Simulation summary

With MACE-MPA-0 (machine-learned potential), we obtain for TiMoS3Se (space group P3m1) (remark: doubtful: it includes the strain energy of another functional's geometry) a formation energy per atom of -0.90 eV per atom.